Simulation summary

- Gd6TeO12 (R-3): SevenNet-l3i5 (machine-learned potential) bulk modulus B_0 136 GPa